Computed values

crystal  symmetry  case  functional  remark  result
S substituting for Ni at the metastable form of the coincidence interface of Si-terminated NiSi2(111) with N-terminated TiN(111)  -  solute occupying the most compressed Ni site, one per 0.88 nm², surface cells matched 7:12, rotated by 10.9°, TiN strained -2.8% and -2.8%  DFT-r2SCAN  not checked against measurements; an idealized interface, with no sites tried inside the TiN; the clean interface may be only metastable; the solute relaxes over 1 Å off that site  segregation energy from a substitutional site in bulk NiSi2 (negative if bound) -2.23 eV
a-InGaZnO (In:Ga:Zn = 3:1:2)  -  Zn atom (bonded to 4 O at 1.94 to 2.00 Å) (the lower in coupling of 2 such), no defects, quench #2  LAK on r²SCAN geometries  such values missed their lab check; a learned potential made the glass  quadrupole coupling C_Q of ⁶⁷Zn 6.2 MHz
gaseous InMe3(OMe2)  -  name: (dimethyl ether)trimethylindium  PBE0-D3(BJ)//ωB97X-D3(BJ)  not checked against measurements; the ion is at best metastable  anion vertical detachment energy (the anion is in loosely held pieces) 1.08 eV
interstitial H atom beneath the Ir(100) surface  -  H areal density 1.7 nm⁻², energetically preferred site in the top 2.15 Å of the solid  rev-vdW-DF2  the real surface reconstructs, unlike this one  height of H above the clean surface's top atoms -1.62 Å; distance from H to the nearest Ir 1.72 Å; Bader charge of H 0.03 e
low quartz (SiO$_{2}$)  -  gold interstitial (Au$_\text{i}$), charge-state-specific ground-state geometry  DD-r²SCAN  the supercell may bias an open shell's anisotropy; not checked against measurements  slope of the formation energy with tensile biaxial strain in the (001) plane (charge +2, Fermi level at the valence band top) -51 meV/%; slope of the formation energy with tensile strain under uniaxial stress along [100] (charge +2, Fermi level at the valence band top, minimum over orientations) -42 meV/%; slope of the formation energy with tensile strain under uniaxial stress along [100] (charge +2, Fermi level at the valence band top, maximum over orientations) 17 meV/%
amorphous HfO2 with 6.7 OH per nm²  -  reaction O-H* + Hf(NEtMe)4 → O-Hf(NEtMe)3* + HNEtMe (Hf(NEtMe)4 = tetrakis(ethylmethylamido)hafnium) at a full inhibitor layer of acetylacetone (enol) (bound by Hacac + OH* → C5H7O2* + H2O; 3.3 per nm²), 1.19 nm² cell  r²SCAN+rVV10  a surface atom is drawn up, over an unknown barrier; an unconfirmed saddle; one patch of a glass that a learned potential made  reacting H-N distance at the transition state 1.37 Å; reacting Hf-O distance at the transition state 2.23 Å; reacting O-H distance at the transition state 1.16 Å; reacting Hf-N distance at the transition state 2.25 Å
ZrN  Fm$\bar{3}$m, cubic  (001)[110] shear loading, all other σ$_{ij}$ = 0  DFT-r2SCAN  -  strain normal to the plane (at 21% shear strain) 1.4 %; strain normal to the plane (at 24.5% shear strain) 2.2 %; strain normal to the plane (at 28% shear strain) 3.3 %; strain normal to the plane (at 31.5% shear strain) 4.8 %; strain normal to the plane (at 35% shear strain) 6.7 %
TiP2  Pnma  r2SCAN structure, axes b < a < c  DFT-r2SCAN  -  product ρλ of resistivity and mean free path (constant mean free path, along a) 33.5 ×10⁻¹⁶ Ω m²; product ρλ of resistivity and mean free path (constant mean free path, along b) 31.6 ×10⁻¹⁶ Ω m²; product ρλ of resistivity and mean free path (constant mean free path, along c) 68.2 ×10⁻¹⁶ Ω m²; product ρλ of resistivity and mean free path (constant mean free path, from the conductivity's mean over directions) 39.4 ×10⁻¹⁶ Ω m²
zinc-blende GaSb  F$\bar{4}$3m, cubic  carbon interstitial (C$_\text{i}$)  DD-RSH-CAM  an unsure finite-size correction; a lower state may be missing; not converged with the cell's size; this method missed its lab check on levels  zero phonon line (hole capture at charge -1) 0.69 eV
α-GaN  -  nitrogen interstitial (N$_\text{i}$), charge 0, spin 1/2, about Cs symmetry, nucleus: N with 1 N at 1.34 Å and 2 Ga at 1.89 Å, part of the defect, 1.34 Å from the atom with the most spin  DFT-HSE06  -  principal ¹⁴N hyperfine value (smallest in size) -8.97 MHz; principal ¹⁴N hyperfine value (middle in size) -9.31 MHz; principal ¹⁴N hyperfine value (largest in size) 26.7 MHz; core-polarization part of the isotropic ¹⁴N hyperfine coupling -11.0 MHz
InP(100)-(2×2), ending in P dimers with one H each  -  etch step *In + *PH2 + HF(g) → *In-F + PH3(g) (HF turning PH2 into PH3; once the site has reacted with 1 HF), 1.39 nm² cell  HSE06-D3(BJ)//r²SCAN+rVV10  not checked against measurements; a better way to the gas may need less; a spin crossing wasn't calculated; its electronic state is in doubt  overall barrier (largest rise from any state to a later one, desorption included) 3.04 eV
clean Si0.5Ge0.5(001)-2×1  -  band of the Si-H stretch of SiH bonded to two Ge and Si (one mode per cell) at the reacting site after the step SiH4(g) → SiH3* + H* (at the two atoms of one dimer (bare Si and bare Si)), supercell cross-section 2.5 nm²  rev-vdW-DF2  the product may have lower forms  harmonic wavenumber 2069 cm-1